{"compound": "orthorhombic Cl (chlorine)", "space_group": "Cmce", "system": "at 1.5 GPa", "method": "vdW-DF-cx", "calculated band gap [eV]": 1.80}
{"compound": "orthorhombic AuS₂Cl", "space_group": "C222₁", "method": "HSE06+D3", "remark": "doubtful: the k-points may have missed a band edge, or a crossing of bands", "calculated band gap [eV]": 1.74}
{"compound": "orthorhombic SrCo₃B (strontium cobalt boride)", "space_group": "Imma", "method": "HISS", "remark": "doubtful: it relaxed to a cell whose proportions differ from the given one's by over 8%", "calculated band gap [eV]": 0.00}
{"compound": "cubic Ca-La-Li-In compound CaLaLiIn", "space_group": "F4̄3m", "method": "HSE06", "calculated band gap [eV]": 0.00}
{"compound": "tetragonal TiGeO₄", "space_group": "I4̄m2", "system": "on the lattice of TiVO4", "method": "MS0", "calculated band gap [eV]": 2.94}
{"compound": "monoclinic Ba₂Cd₄Si₃GeO₁₄", "space_group": "Pm", "system": "on the lattice of Ba2Zn4Si3GeO14", "method": "HSE06", "calculated band gap [eV]": 3.87}
{"compound": "monoclinic In₃GaP₃Sb", "space_group": "Cm", "system": "+3% uniaxial strain along [010]", "method": "HSE06", "calculated band gap [eV]": 0.43}
{"compound": "monoclinic Rh-Bi compound RhBi₂", "space_group": "C2/m", "experiment": "RhBi2 (phase not stated): band gap 0 eV (a metal, no gap)", "method": "PBEsol", "calculated band gap [eV]": 0.00}
{"compound": "rhombohedral CdAl₂O₄ (cadmium aluminate)", "space_group": "R3m", "method": "r2SCAN+D3(BJ)", "calculated band gap [eV]": 2.66}
{"compound": "cubic Sc-Ru-Au compound Sc₂RuAu", "space_group": "Fm3̄m", "method": "LAK", "calculated band gap [eV]": 0.00}
{"compound": "tetragonal Yb₂Sc₂O (ytterbium scandium oxide)", "space_group": "P4/mmm", "system": "at 8 GPa", "method": "PBEsol", "remark": "4f levels left out", "calculated band gap [eV]": 0.00}
{"compound": "trigonal ZrSnPtS₆ (zirconium tin platinum sulfide)", "space_group": "P3m1", "system": "+1% biaxial strain in the (0001) plane", "method": "r2SCAN+D3(BJ)", "calculated band gap [eV]": 0.85}
{"compound": "KRhSe2", "space_group": "R-3m", "system": "+1% uniaxial strain along [0001]", "method": "HSE06", "calculated band gap [eV]": 1.84}
{"compound": "SnMoSe4", "space_group": "Cm", "system": "at 4 GPa", "method": "HSE06", "calculated band gap [eV]": 0.00}
{"compound": "monoclinic CdSn₅Te₆ (cadmium tin telluride)", "space_group": "C2/m", "system": "+1% biaxial strain in the (001) plane", "method": "SCAN", "calculated band gap [eV]": 0.00}
{"compound": "rhombohedral CsLaSTe", "space_group": "R3m", "system": "-2.4% biaxial strain in the (0001) plane", "method": "HSE06", "calculated band gap [eV]": 2.10}
{"compound": "tetragonal Sc-Pt-Ag compound ScPtAg₂", "space_group": "P4/mmm", "method": "MN12-SX", "calculated band gap [eV]": 0.00}
{"compound": "rhombohedral Sr₂MnBr₆ (strontium manganese bromide)", "space_group": "R3̄", "system": "on the lattice of Ca2MnBr6", "method": "HLE17", "calculated band gap [eV]": 3.35}
{"compound": "tetragonal Sc-Hf-Tl-In compound Sc₄Hf₂TlIn", "space_group": "P4/mmm", "system": "+0.75% biaxial strain in the (001) plane", "method": "HSE06", "calculated band gap [eV]": 0.00}
{"compound": "orthorhombic CaLuSi₂ (calcium lutetium silicide)", "space_group": "Amm2", "method": "LDA", "calculated band gap [eV]": 0.00}
{"compound": "Ba2Ru2O7", "space_group": "Fd-3m", "system": "on the lattice of Ca2Ru2O7", "method": "PBEsol", "calculated band gap [eV]": 0.00}
{"compound": "cubic Pt-Ga-Sn compound Pt₆GaSn", "space_group": "Fm3̄m", "system": "at 12 GPa", "method": "HSE06", "calculated band gap [eV]": 0.00}
{"compound": "orthorhombic MoVSi (molybdenum vanadium silicide)", "space_group": "Pnma", "method": "mBEEF", "calculated band gap [eV]": 0.00}
{"compound": "tetragonal LuSnO (lutetium tin oxide)", "space_group": "P4/nmm", "method": "HSE12s", "calculated band gap [eV]": 0.00}